{"compound": "Zn₆S₂SeTe₃", "space_group": "No. 156", "method": "PBE0", "calculated electronic band gap [eV]": 1.95}